DFT results

| Formula | System | Theory | Remark | Segregation energy from its most stable form, which pushes one Co off its site into an interstice, in bulk CoSi2 (negative if bound) (most stable site) [eV] |
|---|---|---|---|---|
| interstitial nitrogen at the coincidence interface joining Si-terminated CoSi$_2$(111) and Ta-terminated WC-type TaN(0001) | area per solute 0.86 nm², supercell with 7:12 surface cells, rotation angle 10.9°, in-plane strains in TaN of -2.2% and -2.2% | DFT (PBEsol) | not checked against measurements; an idealized interface, with no sites tried inside the TaN | -2.18 |
| interstitial B at the coincidence interface of Si-terminated CoSi2(111) with bcc Ta(110) | Γ = 1/1.22 atoms/nm², 5:8 interface supercell, twisted by 24.7°, Ta lattice strained 0.5% and -1.5% | DFT (r2SCAN) | not checked against measurements; an idealized interface, with no sites tried inside the Ta; it's nearly two separate defects in one place | -0.85 |